Calculated properties

Compound  Case  Method  Remark  d(O–C) [Å]  Vertical distance above the highest heavy atom of the adsorbate-free surface [Å]
fluorinated m-HfO2(001) with 7.6 bridging F/nm²  O atom (bonded to C) of intact adsorbed CO2, coverage 0.95 × 10¹⁴ cm⁻²  r2SCAN+rVV10  one of several forms of this termination; the surface is metastable, as it has a lower form  1.15  2.4